Calculated properties

With r²SCAN, we obtain for MnCo2Sn in Fm-3m (+2% uniaxial strain along [110]) a density of states within about 0.2 eV of the Fermi energy of 0.461 states/eV per atom, an average electron speed at the Fermi level of 4.662 10⁵ m/s, a spin polarization near E<sub>F</sub> of 11.29 %, a maximum local spin moment of 3.483 μB, an orbital moment of the most magnetic element of 0.020 μB and a ΔE vs. the undeformed cell of 3.853 meV atom⁻¹. Experiment gives unstrained MnCo2Sn (L2_1, Fm-3m) an ordered moment of 4 μB (for Mn).

With WC, we obtain for cubic tantalum carbide a density of states within about 0.2 eV of the Fermi energy of 0.317 states/eV per atom and an average electron speed at the Fermi level of 9.435 10⁵ m/s.

With LDA, we obtain for Ni5Ge in Cmmm a density of states within about 0.2 eV of the Fermi energy of 1.368 states/eV per atom and a maximum local spin moment of 0.000 μB.

Calculations on Pt<sub>2</sub>MnGa in Fm-3m, No. 225 with WC yield a density of states within about 0.2 eV of the Fermi energy of 0.513 states/eV per atom, an average electron speed at the Fermi level of 6.105 10⁵ m/s, a spin polarization near E<sub>F</sub> of -17.39 % and a maximum local spin moment of 3.588 μB.

Calculations on VRh in Cmmm, No. 65 with rSCAN yield a density of states within about 0.2 eV of the Fermi energy of 0.614 states/eV per atom and an average electron speed at the Fermi level of 3.092 10⁵ m/s.

With r²SCAN, we obtain for C15 NbCr<sub>2</sub> in Fd-3m, No. 227 (pressurized to 4.5 GPa) a density of states within about 0.2 eV of the Fermi energy of 1.006 states/eV per atom.

Calculations on Mo<sub>3</sub>Au<sub>2</sub> in I4/mmm, No. 139 with r²SCAN yield a density of states within about 0.2 eV of the Fermi energy of 0.648 states/eV per atom, a G<sub>VRH</sub> of 68.17 GPa, a Young's modulus E in the Hill approximation of 183.0 GPa, a c<sub>11</sub> of 239.3 GPa, a c<sub>12</sub> of 185.1 GPa and a c<sub>13</sub> of 149.1 GPa.

With optB88-vdW, we obtain for CaIrIn2 in Cmcm a density of states within about 0.2 eV of the Fermi energy of 0.471 states/eV per atom.

Calculations on VCr in Imma, No. 74 with HSE03 yield a density of states within about 0.2 eV of the Fermi energy of 0.543 states/eV per atom, an average electron speed at the Fermi level of 5.344 10⁵ m/s, a G<sub>VRH</sub> of 90.09 GPa, a Young's modulus E in the Hill approximation of 240.8 GPa, a ν (Hill average) of 0.337 and a v<sub>L</sub> (polycrystal) of 7.166 km/s.

With LDA, we obtain for Co2NiIn2 in R3m a density of states within about 0.2 eV of the Fermi energy of 1.411 states/eV per atom, a spin polarization near E<sub>F</sub> of -67.34 % and a maximum local spin moment of 1.410 μB.

Calculations on MgHf3N in Pm-3m with LDA yield a density of states within about 0.2 eV of the Fermi energy of 0.565 states/eV per atom, a G<sub>VRH</sub> of 80.13 GPa, a Young's modulus E in the Hill approximation of 206.0 GPa, a c<sub>11</sub> of 279.2 GPa, a c<sub>12</sub> of 100.7 GPa and a c<sub>44</sub> of 74.55 GPa.

Calculations on LaTiO3 in Imma with r²SCAN yield a density of states within about 0.2 eV of the Fermi energy of 0.468 states/eV per atom, a G<sub>VRH</sub> of 56.68 GPa, a Young's modulus E in the Hill approximation of 154.8 GPa, a ν (Hill average) of 0.366, a v<sub>L</sub> (polycrystal) of 6.482 km/s and a transverse elastic wave velocity in the polycrystal of 2.983 km/s.